When F3 Mo1 O2 Tl1 (Imma) is calculated with r2SCAN+rVV10, the electron effective mass is 3.20 m_0.
We ran DFT-r2SCAN on Ag1 Al1 La2 (Pmm2) and found that its worst-axis ρ$_{0λ}$ is 28.3 ×10⁻¹⁶ Ω m².